Calculated properties

compound, symmetry, theory, magnetic moment [μB per atom]
BiBrCl2, Cmcm, r2SCAN+D4, 0.0
Cd(NO3)Br, #33, r2SCAN+rVV10, 0.0
Sc2ReIn, #225, r2SCAN+rVV10, 0.0
Pt3HgIn2, #187, r2SCAN+rVV10, 0.0